With GGA-PBEsol, we obtain for a P dopant on an O site in rutile tin dioxide (P4_2/mnm) (under +2% of biaxial strain in the (001) plane, 1 in 16) a calculated HOMO-LUMO energy gap ΔE_HL of 0.030 eV. With GGA-PBEsol, we obtain for a neutral Sb vacancy in In3P2Sb (P3m1) (24-atom cell) (remark: doubtful) a net magnetic moment of the simulation cell (spin only) of 0.441 μB and a maximum spin magnetic moment on a single atom of 0.045 μB. Calculations on PtPd3Si2Ge2 (Cmc21) with PET-OMat-S (machine-learned potential) yield a Hill-averaged shear modulus G_H of 50.86 GPa, an isotropic Young's modulus in the Voigt–Reuss–Hill (VRH) scheme of 135.8 GPa, a highest zone-center phonon frequency of the computed cell of 340.7 cm^-1, a ΔH_mix relative to PtPd3Si4 (Cmc21) and PtPd3Ge4 (Cmc21) of 11.46 meV atom⁻¹, a polycrystalline Poisson's ratio ν (Hill average) of 0.335 and a speed of sound (longitudinal, polycrystalline) of 4.692 km s⁻¹. With PET-OMat-S (machine-learned potential), we obtain for the (10-10) facet of Re3Co (P6_3/mmc) (9.2 Å film) a surface energy of 3.18 J/m^2. Calculations on BaSiN2 (P2_1/c) with GGA-PBE yield an a-axis lattice constant of 6.449 Å, a lattice constant b of 7.652 Å and a unit cell dimension c of 5.657 Å. Calculations on the (100) facet of W2MoSi6 (C2/m) (11.8 Å film) with GGA-PBE yield a DOS within ~0.2 eV of E_F of 0.337 states/eV per atom. Calculations on BiSbSe2Te (R3m) with PBE+D3(BJ) yield an enthalpy of formation of -0.25 eV per atom. With GGA-PBE, we obtain for a B dopant on a C site in LiC (Immm) (1 in 16) (remark: doubtful: it includes the strain energy of another functional's geometry) a substitution energy of 2.54 eV. Calculations on the (010) facet of Au2S3 (gold(III) sulfide) (Fdd2) (10.8 Å film) with GGA-PBE yield an ionisation energy of 5.19 eV. With GGA-PBEsol, we obtain for the (001) facet of YP (yttrium phosphide) (Fm-3m) (11.2 Å film) an average nearest-neighbor distance ⟨d_NN⟩ of 2.763 Å, a z_max − z_min of the slab's atomic positions of 8.499 Å and a min. internuclear distance of 2.725 Å. Calculations on the (001) facet of WNbSi4 (I4_1/amd) (4.0 Å film) with r²SCAN yield a vacuum work function of 4.45 eV. Calculations on a Zn dopant on a B site in LiBSiO4 (I-4) (1 in 5) with r²SCAN yield a net magnetic moment of the simulation cell (spin only) of 1 μB and a maximum spin magnetic moment on a single atom of 0.138 μB.